Crystal & Space group & Case & Theory & Result \\
\hline
BiSbTe2 & P3m1, No. 156 & -3.6% equibiaxial strain in (0001), other strain components zero & PBE+D3(BJ) & nearest-neighbor distance averaged over all atoms 3.008 Å; min. Te–1NN distance 2.965 Å; maximum first-shell Te–neighbour separation r_max 3.282 Å \\
BaCaTi2O6 & Cm, No. 8 & cell parameters taken from BaSrTi2O6 & GGA-PBEsol & nearest-neighbor distance averaged over all atoms 2.017 Å; Ca-site bond length averaged over the 12 nearest neighbours 2.760 Å \\
Ga2SeTe2 & - & 2D slab & GGA-PBEsol & nearest-neighbor distance averaged over all atoms 2.714 Å; distance between the outermost atomic planes 6.472 Å; lattice constant a 3.814 Å; Ga-site bond length averaged over the 6 nearest neighbours 2.733 Å \\
PdNiGe2 & Pmn21, No. 31 & +1% [001] uniaxial strain, lateral dimensions fixed & GGA-PBE & nearest-neighbor distance averaged over all atoms 2.446 Å; min. Ni–1NN distance 2.457 Å; maximum first-shell Ni–neighbour separation r_max 2.948 Å \\
PbSiP2 & R3m, No. 160 & +1.6% equibiaxial strain in (0001), other strain components zero & PBE+D3(BJ) & nearest-neighbor distance averaged over all atoms 2.353 Å; min. P–1NN distance 2.196 Å; maximum first-shell P–neighbour separation r_max 2.373 Å \\
ScInSi2O7 & C2, No. 5 & [010], [001] shear strain component = +2.25% & GGA-PBEsol & nearest-neighbor distance averaged over all atoms 1.718 Å; min. O–1NN distance 1.621 Å; maximum first-shell O–neighbour separation r_max 1.649 Å \\
BaSnF6 & R-3, No. 148 & - & GGA-PBE & nearest-neighbor distance averaged over all atoms 2.078 Å; unit-cell parameter c 15.95 Å; Ba-site bond length averaged over the 6 nearest neighbours 2.597 Å \\
TiMoS4 & P-6m2, No. 187 & cell parameters taken from WMoS4 & PBE+D3(BJ) & nearest-neighbor distance averaged over all atoms 2.393 Å; Ti-site bond length averaged over the 6 nearest neighbours 2.388 Å \\
NbWV2O8 & P2/m, No. 10 & +2% [100] uniaxial strain, lateral dimensions fixed & GGA-PBE & nearest-neighbor distance averaged over all atoms 1.982 Å; min. V–1NN distance 1.968 Å; maximum first-shell V–neighbour separation r_max 2.052 Å \\
LaInGa & P-6m2, No. 187 & +1.5% equibiaxial strain in (10-10), other strain components zero & GGA-PBEsol & nearest-neighbor distance averaged over all atoms 2.881 Å; min. In–1NN distance 2.615 Å; maximum first-shell In–neighbour separation r_max 2.628 Å \\
fluorite-type PtGa2 & - & cell parameters taken from PtAl2 & r²SCAN & nearest-neighbor distance averaged over all atoms 2.557 Å; Ga-site bond length averaged over the 4 nearest neighbours 2.557 Å \\
Mg4As2Te & P4/mmm, No. 123 & cell parameters taken from Mg4As2Se & GGA-PBEsol & nearest-neighbor distance averaged over all atoms 2.681 Å; Te-site bond length averaged over the 6 nearest neighbours 2.704 Å \\